Computed values

Compound & Symmetry & Method & Surface energy [J/m2] & Ionisation energy (IE) for this crystal face [eV] \\
\hline
La3O3(O2)2 & P21/m & r2SCAN, for its lowest face & 0.17 & 6.61 \\